First-principles data

DFT (r2SCAN) gives TiZrZn2N4 [Pm] a heat of formation of -1.1 eV per atom.
r2SCAN+rVV10 gives ZrMgSi [P4/nmm] a density ρ of 4.33 g/cc, a crystal binding energy relative to isolated atoms of 4.72 eV per atom and a N(EF) of 0.368 per eV per atom.
DFT (r2SCAN) gives Ir6NbTi [P4/mmm] a heat of formation of -0.7 eV per atom.
PBEsol gives InAs: InAs with 4 As added, in charge state +1, structure 7b50f1 an energy change from the start of 2.42 eV.